Computed values

According to r2SCAN with semicore states, amorphous indium gallium oxide with an atomic In:Ga ratio of 1:1 (in the absence of defects) (remark: such values missed their lab check; a learned potential made the glass) has a mean size of the quadrupole coupling C_Q of ⁷¹Ga (highest of 4 quenched samples) of 18.9 MHz and a scatter (1σ) of the mean size of the quadrupole coupling C_Q of ⁷¹Ga (over 4 quenched samples) of 1.0 MHz.